## NdMg₂(110) on top of Dy₂O₃(110)
r2SCAN+rVV10 with HSE06 band edges results
remark: this method failed a lab check: a barrier's change between two metals on one substrate; 4f levels left out
Ec − EF at the interface: 0.86 eV
EF − Ev at the interface: 4.63 eV

## V₃B₄(001) on top of TiO₂(100) [P4₂/mnm]
r2SCAN+rVV10 with HSE06 band edges results
remark: this method failed a lab check: a barrier's change between two metals on one substrate
Ec − EF at the interface: 0.48 eV
EF − Ev at the interface: 2.89 eV

## NbP(101) on top of InP(110)
r2SCAN+rVV10 with HSE06 band edges results
remark: this method failed a lab check: a barrier's change between two metals on one substrate
Ec − EF at the interface: 0.25 eV
EF − Ev at the interface: 1.14 eV

## Pt/β-Ga₂O₃(010) contact
r2SCAN with HSE06 band edges results
remark: this method failed its lab check
Ec − EF at the interface: 1.57 eV
EF − Ev at the interface: 2.62 eV
expt.: Pt on Ga2O3 (β): Schottky barrier for electrons = 1.04 eV (single crystal, (-201) face, 298 K, Pt/Au contact on bulk substrate, ideality factor 1.28, current-voltage)

## TiC/InGaP₂(110) contact
r2SCAN with HSE06 band edges results
remark: this method failed a lab check: a barrier's change between two contacts on one III–V crystal; this method failed a lab check: a barrier's change between two nitrides or other such compounds on Si or Ge
Ec − EF at the interface: 0.78 eV
EF − Ev at the interface: 0.96 eV

## PtSn/InGaP₂(110) contact
r2SCAN with HSE06 band edges results
remark: this method failed its lab check
Ec − EF at the interface: 0.89 eV
EF − Ev at the interface: 0.84 eV

## P6/mmm ThNi2(10-11) on P63mc GaN(10-10)
r2SCAN+rVV10 with HSE06 band edges results
remark: this method failed a lab check: a barrier's change between two metals on one substrate
Ec − EF at the interface: 1.07 eV
EF − Ev at the interface: 2.13 eV

## Fe₂B(101) on top of La₂O₂Se(011̄1)
r2SCAN+rVV10 with HSE06 band edges results
remark: this method failed a lab check: a barrier's change between two metals on one substrate
Ec − EF at the interface: 1.29 eV
EF − Ev at the interface: 1.97 eV

## GaN channel with a Hf₀.₈Ti₀.₂O₁.₇₁N₀.₁₉ dielectric
r2SCAN with hybrid band edges results
remark: a learned potential made the glass; this method failed a lab check: barrier for electrons
conduction-band offset ΔEc (barrier for electrons): 0.955 eV

## Y₂BiO₂(001) on top of GaP(100)
r2SCAN+rVV10 with HSE06 band edges results
remark: this method failed a lab check: a barrier's change between two metals on one substrate
Ec − EF at the interface: 1.26 eV
EF − Ev at the interface: 0.95 eV

## Cu(111) coating on baddeleyite-structured ZrO₂(001)
r2SCAN+rVV10 with HSE06 band edges results
Ec − EF at the interface: 1.27 eV
expt.: Cu on ZrO2: Schottky barrier for electrons = 3.25 eV (ALD film on (100) Si, internal photoemission)

## GaN channel with an Al₀.₅Ca₀.₅O₀.₇₆N₀.₃₃ dielectric
r2SCAN with hybrid band edges results
remark: a learned potential made the glass; this method failed a lab check: barrier for electrons
conduction-band offset ΔEc (barrier for electrons): 1.554 eV